Calculated properties

gas-phase reaction Hf(NH2)4 → Hf(NH2)3 + NH2; a collision-limit estimate on r2SCAN-D4//PBE0-D3(BJ) (remark: not checked against measurements); log₁₀ of the upper-bound high-pressure-limit rate coefficient in s⁻¹ at 200 °C: -28.1; log₁₀ of the upper-bound high-pressure-limit rate coefficient in s⁻¹ at 300 °C: -20.1; log₁₀ of the upper-bound high-pressure-limit rate coefficient in s⁻¹ at 400 °C: -14.5